| formula | space group | system | functional | result |
|---|---|---|---|---|
| Au5Al intermetallic | P-62m, #189 | (10-10) slab, d_slab = 17.2 Å | HSE12s | computed band gap 0.00 eV |
| C2HfNTi2 | P3m1, #156 | - | r2SCAN | formation energy -1.37 eV per atom |